First-principles data

| crystal | symmetry | system | method | remark | result |
|---|---|---|---|---|---|
| tricopper germanide | P63/mmc, hexagonal | - | r2SCAN, Reuss's bound at 300 K | - | r2SCAN-calculated K_Reuss at 300 K 131.9 GPa |
| ScSiSe | P4/nmm | - | PBEsol | - | modulus of rigidity (G) 60 GPa; Young's modulus of elasticity 149 GPa |
| lanthanum heptatantalate | Amm2, orthorhombic | - | r2SCAN | - | E_form -3.2 eV per atom |
| calcium tetraboride | Pnma, orthorhombic | - | r2SCAN | - | E_form -0.4 eV per atom |
| Na3IrB | P4/nmm | - | r2SCAN | - | modulus of rigidity (G) 19 GPa; Young's modulus of elasticity 44 GPa |
| Ti3Ru3AsP2 | Cm, monoclinic | - | r2SCAN+rVV10 | - | mass density 7.77 g/cm³; decomposition energy ΔEd (compound minus competing phases) -5 meV per atom; E_coh per atom 6.03 eV per atom; N(EF) 0.70 per eV per atom |
| TlTaW2Se6 | P-62m, hexagonal | - | G0W0 with spin-orbit coupling | - | calculated band gap Eg 0.9 eV |
| LiNi3 | Pm-3m, cubic | - | r2SCAN | - | E_form 0.1 eV per atom |
| CoAlO3 | R3c | - | r2SCAN+U | - | modulus of rigidity (G) 167 GPa; Young's modulus of elasticity 414 GPa |
| Cu2Nb4O11 | Cc, monoclinic | - | r2SCAN | - | E_form -2.4 eV per atom |
| VMn7Co4Zn2Ga2 | P-42m | (110) surface | r2SCAN | - | E_surf 1.9 J m⁻² |
| delafossite YCuO2 | R-3m, rhombohedral | - | r2SCAN+U | - | bulk modulus 126 GPa |
| MgIn3SnP5 | Cm | - | r2SCAN+rVV10 | - | E_form -0.4 eV per atom |
| Hf2TcB2 | P4/mbm | (201) surface | r2SCAN | - | work function φ 4.2 eV |
| MoTc6Ge | P-6m2 | - | r2SCAN | - | V/N 14 A^3/atom |
| GaSi3Se | P-3m1, trigonal | (0001) slab | r2SCAN+rVV10 | - | E_surf 0.1 J m⁻² |
| Li3NiS8 | R-3, rhombohedral | - | r2SCAN, from the optical spectrum | - | free-carrier plasma frequency ωp 2.73 eV |
| LiIrMo3O8 | P63mc | temperature: 300 | Boltzmann equation in r2SCAN+U | - | average lattice thermal conductivity at 300 K (r2SCAN+U) 24.5 W/mK; r2SCAN+U BTE phonon thermal conductivity κph in the direction of poorest heat conduction at 300 K 20.03 W/mK; ratio of κph along the most conductive direction to that along the least conductive (300 K, Boltzmann equation, r²SCAN+U) 1.33; mean phonon Γ/ω at 300 K (r2SCAN+U BTE) 0.46 %; κC/(κP + κC) at T = 300 K (r2SCAN+U phonon BTE) 1.02 % |
| CaLu3CO3 | R3m, rhombohedral | - | r2SCAN | - | net magnetization 0.0 μB per atom |
| Cu4Sn3Ge | P-6m2, hexagonal | - | anisotropic Eliashberg theory in r2SCAN | - | Tc (anisotropic Eliashberg, r2SCAN) 0.5 K |
| LiBe5NOF12 | P1, triclinic | - | HSE06+D3 | - | net magnetization 0.0 μB per atom |
| AlAsS | P213 | - | r2SCAN+rVV10 | - | V/N 18 A^3/atom |
| PbHfO3 | Pbam | - | r2SCAN | - | E_form -2.8 eV per atom |
| Li3Ti4O8 | P-4m2 | - | r2SCAN | the magnetic order is undecided | net magnetization 0.0 μB per atom |